According to r²SCAN, SnGeSi2O8 (space group C2) ((010) biaxial strain, ε = +2%) has a calculated VBM–CBM gap of 4.12 eV.